DFT results

formula	case	method	remark	⁶⁷Zn NMR quadrupolar coupling parameter C_Q [MHz]
non-crystalline Ga-Zn oxide of metal composition Ga:Zn = 1:5	Zn atom (bonded to 4 O; 3.93 Å from the defect) at an O vacancy holding two H (charge 0; as two H on metals; the missing O was bonded to 4 Zn; nearest metals Zn at 1.6 Å, Zn at 2.1 Å, Zn at 2.1 Å, Zn at 2.7 Å and Zn at 3.5 Å)	LAK on r2SCAN geometries	such values missed their lab check; a learned potential made the glass; includes a lasting rearrangement of the glass	-23.4
amorphous Ga-Zn oxide (Ga:Zn = 1:2)	Zn atom (bonded to 4 O at 1.84 to 2.17 Å), defect-free, quenched sample 3	LAK on r2SCAN geometries	such values missed their lab check; a learned potential made the glass	-28.6